Calculated properties

[r²SCAN+rVV10] P4/nmm Ba2OTe(001) with a Cmcm Pd3S(001) overlayer: shortest distance across = 2.61 Å, interface dipole = 1.61 eV
[r2SCAN] GaP(100) contacted by MgEr: interface energy = -1.80 J/m²
[r²SCAN+rVV10 with HSE06 band edges] Pm-3m KMnF3(100) on Amm2 BaTiO3(100): valence offset (film less substrate) = 0.55 eV, conduction offset (film less substrate) = 2.12 eV
[r²SCAN+rVV10] MgF2(110)–Co(0001) interface (remark: this method failed a lab check: a work of adhesion's change between two substrates): work of separation = 0.63 J/m², work of adhesion (at most twice the metal's surface energy) = 0.63 J/m², contact angle = 139 degrees
[r²SCAN+rVV10] Fm-3m HoAs(100) on Pm-3m SrTiO3(100): shortest distance across = 2.57 Å, interface dipole = -0.10 eV
[r²SCAN+rVV10] Immm Na2PtO2(010) with a R-3m YOF(0001) overlayer: work of separation = 0.63 J/m², shortest distance across = 2.26 Å, interface dipole = 0.33 eV
[r²SCAN with HSE06 band edges] 3C-SiC(110) contacted by RuZn3 (remark: this method failed its lab check): electron barrier = 1.01 eV, hole barrier = 1.21 eV
[r²SCAN+rVV10] P-3m1 SrMg2As2(0001) on I-42m Cu2HgGeS4(110): work of separation = 0.71 J/m², shortest distance across = 2.35 Å, interface dipole = -1.38 eV